Computed values

Compound & Case & Method & Remark & Core-level S 2p3/2 binding-energy shift (relative to S bonded to H and C in gaseous PhSH, after adding the adsorbate-free surface's work function) [eV] & Initial-state part of the S 2p3/2 shift (relative to S bonded to H and C in gaseous PhSH, after adding the adsorbate-free surface's work function) [eV] & Final-state (screening) part of the S 2p3/2 shift (relative to S bonded to H and C in gaseous PhSH, after adding the adsorbate-free surface's work function) [eV] \\
\hline
pristine ruthenium (0001) substrate & S atom (in C6H5S; bonded to C, and to 2 Ru of the surface) of reacted PhSH (split into C6H5S (on Ru) and H (on Ru)), 0.99 nm⁻² coverage & r2SCAN ΔSCF on r2SCAN+rVV10 geometries & not checked against measurements; other products may be lower & -1.96 & 1.41 & -3.37 \\